## tetragonal In3SbSe2 (space group I4/mmm), neutral antimony monovacancy (V_Sb), 30-atom cell, from the pure elements
DFT-LDA results
remark: doubtful: it includes the strain energy of another functional's geometry
formation energy: 1.29 eV

## (110) tetragonal NbPdGa surface (space group I4mm), 10.2 Å film
HISS results
DOS within ~0.2 eV of E_F: 0.469 states/eV per atom

## orthorhombic CaFe2Si2 (space group Fmmm)
DFT (PBEsol) results
compression modulus: 120 GPa

## (11-20) rhombohedral ordered MgSe0.5Te0.5 surface (space group R-3m), 10.0 Å film
SCAN results
ionization potential: 4.88 eV

## trigonal LaPtI (space group P-3m1), nanosheet, 2 layers
HSE06+D3 results
calculated minimum vertical band gap: 1.566 eV

## monoclinic In6GaAlN8 (space group Cm), neutral indium monovacancy (V_In) (site 2 of 6), 32-atom cell
DFT-LDA results
calculated E_LUMO − E_HOMO: 0.028 eV

## rhombohedral Ni4Zn (space group R-3m), neutral nickel monovacancy (V_Ni) (next to 12 Ni), 35-atom cell, Ni-rich
DFT (PBEsol) results
formation energy: 1.74 eV

## orthorhombic Ir4AgCu (space group Amm2)
DFT-LDA results
DOS within ~0.4 eV of E_F: 1.209 states/eV per atom

## monoclinic Sn2PtS6 (space group C2/m), nanosheet, 1 layer
r2SCAN+D3(BJ)+SOC results
energy of cleavage: 0.32 J/m²

## (100) monoclinic Sr2In3Bi2 surface (space group C2/m), 5.6 Å film
hybrid DFT (HSE06) results
calculated energy gap: 0.00 eV

## tetragonal NaGaGeO4 (space group I-4), substitutional tin on the gallium site (Sn_Ga), 1 in 5
WC results
remark: doubtful: the moment doesn't fit the electron count, so bands are partly filled on this k-mesh
total magnetization of the cell: 0.842 Bohr magnetons
largest atomic spin magnetic moment: 0.146 Bohr magnetons

## (001) monoclinic PtCu5 surface (space group P2/m), 6.2 Å film
DFT (PBEsol) results
γ_surf: 1.77 J/m²

## γ-anhydrous calcium sulfate (space group P6_422), substitutional tantalum on the sulfur site (Ta_S), 1 in 6
AM05 results
remark: doubtful: it includes the strain energy of another functional's geometry
energy of substitution: -1.26 eV

## Nb2Ru3In (space group P4/mmm)
rev-vdW-DF2 results
DOS within ~0.4 eV of E_F: 0.905 states/eV per atom

## tetragonal NiCo2Te4 (space group I4_1/amd), neutral nickel-on-cobalt antisite (Ni_Co), 28-atom cell, from the pure elements
hybrid DFT (HSE06) results
remark: doubtful: it includes the strain energy of another functional's geometry
formation energy: -0.46 eV

## rhombohedral MgBe2Zn2S5 (space group R3m), substitutional aluminum on the zinc site (Al_Zn) (site 2 of 2), 1 in 6
DFT (r2SCAN) results
remark: doubtful
total magnetization of the cell: 0.000 Bohr magnetons
largest atomic spin magnetic moment: 0.000 Bohr magnetons